First-principles data

Compound  Case  Method  Remark  Result
ring opening of adsorbed cyclo[CH(O)CHCHCHCH] to CHCHCHCHCHO* on Ir(111)  -  rev-vdW-DF2  this method missed its lab check  activation barrier from the adsorbed reactant 0.77 eV
TiNF3* → TiNF2* + F* on N/Ti-terminated TiN(100)  -  r2SCAN+rVV10//rev-vdW-DF2  the same calculation in rev-vdW-DF2 missed its lab check  activation barrier from the adsorbed reactant 1.55 eV
acac-release step SiHOC(CH3)(CHC(CH3)(O))* ⟶ acac* + SiH* at the Rh(111) surface  acac: acetylacetonate  RPBE//rev-vdW-DF2  the saddle has no imaginary mode on a rigid slab  activation barrier from the adsorbed reactant 0.70 eV
Ru(hfac)(CO)* dissociation to Ru(CO)* + hfac* on the (0001) facet of ruthenium  hfac: hexafluoroacetylacetonate  RPBE//rev-vdW-DF2  the saddle has no imaginary mode on a rigid slab  activation barrier from the adsorbed reactant 0.66 eV
reaction Al(CH3CH(CH2)CH3)2(CH3O)* → Al(CH3CH(CH2)CH3)2* + CH3O* on Al-terminated Al3Ta(110)  -  rev-vdW-DF2  this method missed its lab check; a bond is so stretched that an adsorbate may be little more than its pieces  activation barrier from the adsorbed reactant 0.82 eV
elementary step *AlH → *Al + *H on Mo(110)  -  RPBE//rev-vdW-DF2  -  activation barrier from the adsorbed reactant 0.13 eV
elementary step cyclo[CH2CH2CH2CH2CHCH]_ads → cyclo[CH2CH2CH2CHCHCH]_ads + H_ads at the Al-terminated Al3Ti(110) surface  -  optB88-vdW//rev-vdW-DF2  the same calculation in rev-vdW-DF2 missed its lab check  activation barrier from the adsorbed reactant 1.13 eV; energy of the transition state relative to the gas-phase reactant 0.49 eV
the reaction SiHF* → SiH* + F* on Si-terminated NbSi2(10-12)  -  optB88-vdW//rev-vdW-DF2  the same calculation in rev-vdW-DF2 missed its lab check; the surface itself rearranges  activation barrier from the adsorbed reactant 0.67 eV
HN(CH3)2* → N(CH3)2* + H* on Al/Ir-terminated IrAl(110)  -  RPBE//rev-vdW-DF2  -  activation barrier from the adsorbed reactant 1.02 eV; energy of the transition state relative to the gas-phase reactant 0.56 eV
surface reaction CH2CO_ads → CH2C_ads + O_ads on single-crystal Cu(111)  -  r2SCAN+rVV10//rev-vdW-DF2  the same calculation in rev-vdW-DF2 missed its lab check  activation barrier from the adsorbed reactant 1.13 eV; energy of the transition state relative to the gas-phase reactant 0.58 eV
SiClF(a) → SiF(a) + Cl(a) on the Si-terminated (10-12) face of TaSi2  -  optB88-vdW//rev-vdW-DF2  the same calculation in rev-vdW-DF2 missed its lab check; the saddle is mainly another motion than the bond's breaking  activation barrier from the adsorbed reactant 0.33 eV
formation of MoNCl3* and H* from Mo(NH)Cl3* on the Mo/N-terminated β-Mo2N(001) slab  -  RPBE//rev-vdW-DF2  the program warned about an electronic state  activation barrier from the adsorbed reactant 1.06 eV